First-principles data

* CuPt-ordered In2AsSb [R3m], +1.6% biaxial strain in the (11-20) plane, other dimensions held: PET-OMat-S (machine-learned potential) energy relative to the unstrained cell 5.204 meV/atom, mean in-plane stress, positive in tension 1.478 GPa